DFT results

P on Si's site next to P on Si's site in alpha-quartz SiO2 (space group P3221) (net spin 0 μB at charge +2 and 1 μB at charge +1) was studied in HISS (remark: one charge is never the lowest (negative U); the pair isn't bound at some charges; this method missed its lab check), where its (2+/+) CTL above the VBM equals 5.61 eV and its (2+/+) CTL below the CBM equals 3.37 eV.

A Ta-for-Ti substitution (TaTi) in rhombohedral TiBaO3 was studied in DD-RSH-CAM (remark: spin-orbit coupling matters here, and is left out; less sure for a partly filled d or f shell; this method missed its lab check), where its (+/0) CTL above the VBM equals 3.73 eV and its (+/0) CTL below the CBM equals 1.46 eV.

Within DD-r2SCAN, Be on Al's site next to Zn on Al's site in wurtzite AlN (space group P63mc) (in its lowest form at each charge) (remark: the pair may not be bound; not checked against measurements) is found to have a (-/2-) CTL above the VBM of 2.28 eV, a shift per unit pressure of the (-1/-2) defect level measured from the valence band edge, ET − EV of 4 meV/GPa and a pressure coefficient of the (-1/-2) transition level relative to the conduction band, as depth below the CBM of 40 meV/GPa.

Substitutional Tc (TcC) in C (space group Fd-3m, #227) (total magnetic moment 2 μB for q = +1 and 1 μB for q = 0) was studied in DFT-HSE06, where its (+/0) CTL above the VBM equals 1.21 eV and its (+/0) CTL below the CBM equals 4.09 eV.

Within DFT-r2SCAN, an Ir-for-Ti substitution (IrTi) in rutile TiO2 (space group P4_2/mnm, #136) (total magnetic moment 2 μB for q = +1 and 1 μB for q = 0) (remark: depends on the cell's size; this method missed its lab check) is found to have a (+/0) CTL above the VBM of 1.01 eV and a (+/0) CTL below the CBM of 1.20 eV.

Within r2SCAN+rVV10 with spin–orbit coupling, single Pt adatom on a freestanding 1T-ZrS2 monolayer (remark: at one charge the adatom has sunk in, nearly as a split interstitial; such values missed their lab check) is found to have a (2+/0) CTL above the VBM of 0.05 eV, a (2+/0) CTL below the CBM of 1.44 eV and an ε(+2/0) vs. vacuum of -6.71 eV.

Within HSEsol, P on Se's site in zinc-blende ZnSe (space group F-43m) (in its lowest form at each charge) (remark: not checked against measurements) is found to have a (+/0) CTL above the VBM of 0.17 eV, a shift per unit pressure of the (+1/0) defect level measured from the valence band edge, ET − EV of -121 meV/GPa and a pressure coefficient of the (+1/0) transition level relative to the conduction band, as depth below the CBM of 188 meV/GPa.

Within DD-PBE0 on r2SCAN geometries, interstitial Rh in amorphous La2O3 (averaged over the lowest-energy site in each cell) (remark: not checked against measurements; a learned potential made the glass) is found to have a (3+/2+) CTL above the VBM of 1.65 eV, a (2+/+) CTL above the VBM of 2.29 eV and a (+/-) CTL above the VBM of 3.42 eV.